r²SCAN gives Li2SiN2 (space group P42/nmc) a volume of 8 Å³ per atom.
r²SCAN predicts that LiCa2Ge (space group Fm-3m, No. 225) has an enthalpy of formation of -0.4 eV/atom.
r²SCAN predicts that KCuO (space group I4/mmm, No. 139) has a D_calc of 3.36 g/cm3, an energy relative to the most stable decomposition products of -60 meV per atom and an E_coh of 3.62 eV/atom. Measurements on KCuO (KAgO type, I-4m2) find a density of 3.27 g/cm³ (directly measured density).
HSE gives LaCoO3 (space group Pnma) a calculated bandgap energy of 2.7 eV. Measurements on LaCoO3 (R-3c) find a band gap of 0.3 eV.